Calculations on AlAgMgCaS4 (#82) with PET-OMAD-S+D3(BJ) (machine-learned potential) yield a formation enthalpy of -1.27 eV per atom.